Simulation summary

Pt8Ba2As [No. 8], neutral platinum vacancy (next to 1 As and 7 Pt), 33-atom supercell, referenced to the pure elements
functional: GGA-PBEsol
formation energy E_f: 1.85 eV

NiNa2O2 [No. 36], cobalt substituting for nickel, 1 in every 6 substituted
functional: r²SCAN
M_tot per cell: 3 μB
largest local magnetic moment (spin contribution): 2.510 μB

MgV2P2O10 [C2/m]
functional: PBEsol+DMFT
largest lasting magnetic moment of any d shell in the paramagnetic regime: 1.032 μB
largest equal-time local magnetic moment of any d shell: 1.587 μB

GeC3 [P-4m2]
functional: r²SCAN
remark: doubtful: the cell and its end members may not have kept one structure
mixing energy relative to C and Ge in the Fd-3m structure: 823.6 meV atom⁻¹

K3LiIrO4 [C2/c], neutral K vacancy (4-fold site), 36-atom cell
functional: HSE
computed width of the largest electronic gap close to EF: 1.414 eV
computed energy separation between the highest filled and lowest empty states: 0.060 eV
M_tot per cell: 11 μB
largest local magnetic moment (spin contribution): 1.430 μB

Y2Si2O7 [P43212]
functional: GGA-PBEsol
average electronic part of the relative permittivity: 3.495
n∞ (orientational average): 1.870
Δn (ne − no): -0.022
experiment: Y2Si2O7 (phase not stated): refractive index = 1.744 (at 589 nm, greatest principal value)

ZrHf2S4Se2 [No. 156]
functional: HSE06+D3(BJ)
computed width of the largest electronic gap close to EF: 1.130 eV
computed energy separation between the highest filled and lowest empty states: 1.130 eV

rock-salt TaC [No. 225], ruthenium substituting for tantalum, 1 in every 16 substituted
functional: HSE
remark: doubtful
ΔE_sub: 3.58 eV